Calculated properties

HISS run on Sc2GeSe (R-3m) finished: N(E) within ~0.2 eV of EF = 0.094 states/eV per atom